Computed values

According to r²SCAN+rVV10, Hg₇CdInGa₁₅O₃₂ [R3m] has a net moment of 0.00 μB per atom.
According to r2SCAN, Ti₄Co₂O [Fd3̄m] has a net moment of 0.00 μB per atom.
According to r2SCAN, Ti₃In [Pm3̄m] has a net moment of 1.16 μB per atom.
At the r2SCAN level, YB₃ [Amm2] shows a net moment of 0.00 μB per atom.
According to r2SCAN, A-type Y2O3 [P-3m1] has a net moment of 0.00 μB per atom.
According to r2SCAN, Li₂Zn₃O₄ [P4̄m2] has a net moment of 0.00 μB per atom.
At the r2SCAN level, monoclinic InVO4 [C2/m] shows a net moment of 0.00 μB per atom.
According to r2SCAN, Ta₄CN₃ [P6̄m2] has a net moment of 0.00 μB per atom.
According to r2SCAN, La₃Ti₄O₁₂ [Pnma] (remark: the magnetic order is undecided) has a net moment of 0.05 μB per atom.
According to r2SCAN, Ti₈Pt₅Be₁₁ [Pmm2] (remark: the magnetic order is undecided) has a net moment of 0.00 μB per atom.
According to r2SCAN, Mg₂TiIr₂ [P3̄m1] has a net moment of 0.00 μB per atom.
According to r2SCAN, In₃GaN₄ [I4̄2m] has a net moment of 0.00 μB per atom.
According to r2SCAN, μ-phase Ta₆Ni₇ has a net moment of 0.00 μB per atom.
According to PBEsol, VCr₂C₂ [Cmcm] has a net moment of 0.00 μB per atom.
According to r2SCAN, pyrochlore Tl₂Ge₂O₇ has a net moment of 0.00 μB per atom.
According to r2SCAN, TiTa3V3Cr5 [Pm] has a net moment of 0.00 μB per atom.
At the revTPSS level, D023 HfAl₃ shows a net moment of 0.00 μB per atom.
At the r2SCAN level, CdInSn2O6 [R3] shows a net moment of 0.00 μB per atom.
According to r2SCAN, Mn₂CoH₆ [Fm3̄m] has a net moment of 0.00 μB per atom.
At the r2SCAN level, ZrNbAl₆ [Cmmm] shows a net moment of 0.00 μB per atom.
At the r2SCAN level, BeSnN₂ [Pna2₁] shows a net moment of 0.00 μB per atom.
According to r2SCAN, PaNi2OsBe2 [Cmmm] has a net moment of 0.00 μB per atom.
According to r2SCAN, Mn4Fe3B4 [P-4m2] has a net moment of 1.46 μB per atom.
According to r²SCAN+rVV10, Hf₃N₂ [R3̄c] has a net moment of 0.00 μB per atom.